diamond cubic Si (Fd-3m), Tc on Si's site, charge 0, spin 1/2, about D2d symmetry, nucleus: Si with 4 Si at 2.35 to 2.36 Å, 3.86 Å from the atom with the most spin, mean of 4 alike by PBEsol on HSE06 geometries (remark: another electronic state than HSE06's; not a gapped ground state in this method; the isotropic part lacks core polarization) -> isotropic hyperfine constant a(²⁹Si) -0.07 MHz, ²⁹Si anisotropic hyperfine parameter b (with A∥ = a + 2b) 0.20 MHz
4H-SiC, P_Si–V_Si complex, 4H polytype, charge -2, spin 1/2, on the hexagonal site of Si and the quasi-cubic site of Si, about C1 symmetry, nucleus: Si with 4 C at 1.83 to 1.91 Å, 1.83 Å from the atom with the most spin, the higher in isotropic coupling's size of 2 such by DFT-HSE06 (remark: the isotropic part lacks core polarization) -> isotropic hyperfine constant a(²⁹Si) 30.8 MHz, ²⁹Si anisotropic hyperfine parameter b (with A∥ = a + 2b) 1.14 MHz
β-Si₃N₄, Ti_Si–Hᵢ complex, charge -2, spin 1/2, about Cs symmetry, nucleus: Si with 4 N at 1.69 to 1.76 Å, 3.28 Å from the atom with the most spin, mean of 2 alike by DD-PBE0 on HSE06 geometries (remark: the isotropic part lacks core polarization) -> isotropic hyperfine constant a(²⁹Si) -28.1 MHz, ²⁹Si anisotropic hyperfine parameter b (with A∥ = a + 2b) -1.21 MHz
low quartz (SiO₂), N_O–P_Si complex, charge -1, spin 1/2, about C1 symmetry, nucleus: Si with 4 O at 1.61 to 1.62 Å, 3.03 Å from the atom with the most spin by r2SCAN on HSE06 geometries (remark: this charge is never the stable one; the isotropic part lacks core polarization) -> isotropic hyperfine constant a(²⁹Si) -28.1 MHz, ²⁹Si anisotropic hyperfine parameter b (with A∥ = a + 2b) -1.17 MHz